Compound	Space group	System	Functional	Result
β-Ga2O3	C2/m	Be on Ga's site next to Li on Ga's site, charge -2, spin 1/2, on the Ga site with 4 O at a mean 1.84 Å and the Ga site with 6 O at a mean 2.00 Å, about C1 symmetry	HSE06 hybrid DFT	total beryllium spin population -0.01 electrons; total gallium spin population -0.01 electrons; total lithium spin population 0.00 electrons; total oxygen spin population 1.02 electrons
C	Fd-3m	Be on C's site next to Be on C's site, charge +1, spin 1/2, about Cs symmetry	HSE06 hybrid DFT	total beryllium spin population 0.10 electrons; total carbon spin population 0.90 electrons